DFT results

Compound, Case, Method, Remark, ΔE_B(Co 2p3/2) relative to the substrate line [eV]
Co(0001) (clean surface), "surface Co atom (bonded to 9 Co, and to N and 2 Si of the adsorbate; level with the adsorbate-free surface's top heavy atom) beside intact adsorbed trisilylamine, adsorbate coverage of 1.19 per nm²", PBEsol ΔSCF on r2SCAN+rVV10 geometries, "its lab check passed, but had no case like this; at best metastable, as a reacted form is lower; about the mean of a spin-split line", -0.09